Computed values

Pbcn Mo2C(101)/Pbam PbZrO3(011) interface by r2SCAN+rVV10 (remark: this method failed a lab check: work of separation) → work of separation 2.50 J/m²
Fm-3m Rb2S(111)/P6_3/mmc MoTe2(0001) interface, lattice match 2 by r2SCAN+rVV10 → work of separation 0.219 J/m², shortest distance across 3.63 Å, interface dipole -1.42 eV
Ag(001) on C-terminated Ti3AlC(001) (antiperovskite type) by r2SCAN+rVV10 → work of separation 1.99 J/m², work of adhesion (at most twice the metal's surface energy) 1.99 J/m², contact angle 57.8 degrees, spacing 2.11 Å
Fm-3m Al(111)/I4/mmm VNi3(112) interface by r2SCAN+rVV10 → work of separation 4.02 J/m², shortest distance across 2.29 Å, contact potential -0.982 eV
Pnma SrCO3(101)/P-1 HfZrO4(001) [baddeleyite (001)] interface, lattice match 2 by r2SCAN+rVV10 → work of separation 1.07 J/m², shortest distance across 2.26 Å, interface dipole -1.66 eV
P4_2/mnm RuO2(100)/Pm-3m SrTiO3(110) interface by r2SCAN+rVV10 (remark: this method failed a lab check: work of separation) → work of separation 1.74 J/m²
Fm-3m Ag(110)/Fddd Ag2SO4(011) interface, lattice match 2 by r2SCAN+rVV10 (remark: this method failed a lab check: work of separation) → work of separation 1.40 J/m²
C2/c NdB3O6(10-1)/P2_1/c Bi2O3(10-1) interface by r2SCAN+rVV10 → work of separation 0.565 J/m², shortest distance across 2.43 Å, interface dipole 0.484 eV
P4/mbm Mo3B2(110) on R-3m As(0001) by r2SCAN+rVV10 → work of separation 3.11 J/m², shortest distance across 2.45 Å, contact potential 0.462 eV
Fm-3m HfN(100)/Pmmn Cu3Al(001) interface by r2SCAN+rVV10 → work of separation 2.26 J/m², shortest distance across 2.34 Å, contact potential -2.61 eV
Fm-3m HoAs(100)/R3c BaB2O4(11-20) interface by r2SCAN+rVV10 (remark: this method failed a lab check: work of separation) → work of separation 0.771 J/m²
P4/mmm TaRu(101) on Fm-3m MgO(100) by r2SCAN+rVV10 (remark: this method failed a lab check: work of separation) → work of separation 1.80 J/m²
R-3m KDyS2(10-14)/F-43m GaAs(110) interface by r2SCAN+rVV10 → work of separation 0.537 J/m², shortest distance across 2.43 Å, interface dipole -1.33 eV
Pnma SnS(100) on Pbcn AlTaO4(010) by r2SCAN+rVV10 → work of separation 0.486 J/m², shortest distance across 2.47 Å, interface dipole -0.0687 eV
I4/mcm Ta2B(101) on P63/mmc NiAs(10-11) by r2SCAN+rVV10 → work of separation 4.37 J/m², shortest distance across 1.95 Å, contact potential -1.04 eV
Im-3m Na(110)/P-3m1 Mg3Sb2(10-11) interface by r2SCAN+rVV10 (remark: this method failed a lab check: work of separation) → work of separation 0.563 J/m²